* Ba1 Cu1 Nd2 O5 (No. 127): r²SCAN (remark: 4f moments left out) site-resolved spin magnetic moment of Cu 0.61 μB